Crystal	Symmetry	Method	Result
Gd7CoI12	P1	r2SCAN+rVV10 shifted to the HSE06 gap	n (λ = 589 nm, E at 28° to a) 2.40; index of refraction at 589 nm for light polarized 36° from the c-axis 2.43; refractive index n at 41° from [010] (λ = 589 nm) 2.52
Zr$_{3}$Cu$_{2}$	P4/mmm	r²SCAN	mean Bader effective charge Q$_{B}$ of Zr 0.84 e; mean Bader effective charge Q$_{B}$ of Cu -1.27 e
CeTi$_{2}$O$_{5}$	P$\bar{1}$	r2SCAN+U	conduction-band density-of-states effective mass 5.0 m_0; effective DOS N$_{c}$ (T = 300 K) 2.8e+20 cm⁻³; ΔE to next CB (same spin) 0.26 eV; hole effective mass m$_{h}$* 17 m_0; valence band DOS mass 13 m_0; valence-band effective DOS at 300 K 1.1e+21 cm⁻³
Pd6Cu2Ag	Fmmm	r²SCAN	width of the energy range where the principal components of Re ε differ in sign 0.00 eV; average interband ε₂ between 800 and 2500 nm 38
La$_{4}$PdGe	Pmmn	r²SCAN	volume per atom 28.1 Å3/atom
KMnCl$_{4}$	C2/c	r2SCAN+U+rVV10	conduction-band effective mass 9.70 m_0
La3Pd4In7	C2/m	r²SCAN	minimum Pd–In interatomic distance 2.69 angstrom; minimum La–Pd interatomic distance 3.13 angstrom
ZrTi$_{6}$Sn$_{4}$	R$\bar{3}$m	r²SCAN	elastic tensor component C$_{11}$ 183 GPa; elastic tensor component C$_{12}$ 58.9 GPa; elastic tensor component C$_{13}$ 63.8 GPa; elastic tensor component C$_{33}$ 246 GPa; elastic tensor component C$_{44}$ 36.1 GPa; elastic tensor component C$_{14}$ -20.2 GPa
Ba$_{3}$Ni$_{4}$As$_{4}$	Pmmm	r²SCAN	heat of formation -0.66 eV per atom
Ce2Br2Cl3	C2/m	r2SCAN+U	conduction-band density-of-states effective mass 26 m_0; effective DOS N$_{c}$ (T = 300 K) 3.3e+21 cm⁻³; ΔE to next CB (same spin) 0.25 eV; hole effective mass m$_{h}$* 17 m_0; valence band DOS mass 15 m_0; valence-band effective DOS at 300 K 1.4e+21 cm⁻³
Cs$_{2}$ZrGe$_{2}$O$_{7}$	C2/c	r²SCAN	absolute value of the nuclear quadrupole coupling constant of zirconium 19.0 MHz; highest Zr NQR frequency 5.58 MHz; EFG tensor eigenvalue V$_{zz}$ for Ge 7.44 ×10²¹ V/m²; germanium electric field gradient (EFG) asymmetry parameter 0.07; absolute value of the nuclear quadrupole coupling constant of germanium 35.2 MHz; highest Ge NQR frequency 5.87 MHz
RaCr$_{5}$Se$_{8}$	C2/m	HSE	calculated band gap in one spin channel 1.72 eV